Computed values

According to r2SCAN, an In atom (bonded to 6 O; to 5 O without the defect; 2.61 Å from the defect) at interstitial H (charge +1; as a hydroxyl; nearest metals In at 2.5 Å, Zn at 2.6 Å, In at 2.6 Å, Zn at 2.7 Å and Ga at 2.9 Å) in amorphous InGaZnO4 of low density (5.53 g/cm³) (remark: not checked against measurements; a learned potential made the glass; includes a lasting rearrangement of the glass; without the cell's charged background, about 0.2 eV higher per unit of positive charge; with the core hole its sign may differ) has an initial-state In 1s binding-energy shift (relative to its element's mean in the defect-free film) of 0.33 eV and an initial-state In 1s binding-energy shift (relative to the same atom without the defect) of 0.12 eV.